First-principles data

[evGW@r2SCAN] rhombohedral Y₂PbSnO₆ (R3̄), keeping the La₂PbSnO₆ lattice: computed smallest valence-to-conduction band gap at the same k-point = 4.349 eV
[DFT-HSE06] tetragonal perovskite KNbO₃, -3% [001] uniaxial strain: computed smallest valence-to-conduction band gap at the same k-point = 3.807 eV